{"formula": "rhombohedral CuCNTe", "sg": "R3m, rhombohedral", "xc": "PBEsol", "calculated direct band gap [eV]": 1.562}
{"formula": "monoclinic In₂GeSiO₇", "sg": "Cm, monoclinic", "case": "+2% biaxial strain in the (010) plane", "xc": "HSE06@PBE", "calculated direct band gap [eV]": 4.149}
{"formula": "ZnSe", "case": "-0.5% biaxial strain in the (001) plane", "measured": "unstrained ZnSe (zincblende, F-43m): band gap = 2.67 eV", "xc": "PBEsol0", "calculated direct band gap [eV]": 2.524}
{"formula": "BaCaSn2O6", "sg": "P4/mmm", "case": "on the lattice of BaCaTi2O6", "xc": "HSEsol", "calculated direct band gap [eV]": 5.640}